Simulation summary

Compound	Method	Remark	Result
Ni(001)–Li-terminated LiAlO2(101) interface	r2SCAN+rVV10	this method failed a lab check: a work of adhesion's change between two substrates	work of separation 0.96 J/m²; work of adhesion (at most twice the metal's surface energy) 0.96 J/m²; contact angle 132 degrees
film of Pd3Zr on amorphous ZrO2	r2SCAN	a learned potential made the glass; this method failed a lab check: effective work function on HfO₂	effective work function 4.194 eV